Simulation summary

When CuY4S3 (space group Cmmm) is calculated with r²SCAN, the heat of formation is -1.75 eV/atom.
When HgCd2Se3 (space group Cc) is calculated with r2SCAN+rVV10, the heat of formation is -0.56 eV/atom.